First-principles data

When the reaction Ru(tmm)(CO)3 → Ru(tmm)(CO)2* + CO* (Ru(tmm)(CO)3 = tricarbonyl(trimethylenemethane)ruthenium) at a full inhibitor layer of (3-aminopropyl)triethoxysilane (bound by APTES → SiC9H22NO3* + ½ H2; 1.3 per nm²) on bare Ru(0001) (1.57 nm² cell) is calculated with r2SCAN+rVV10 (remark: the inhibitors move aside, over an unknown barrier), the shorter reacting Ru-C distance at the transition state is 1.88 Å, the longer reacting Ru-C distance at the transition state is 3.15 Å and the reacting Ru-Ru distance at the TS is 2.86 Å.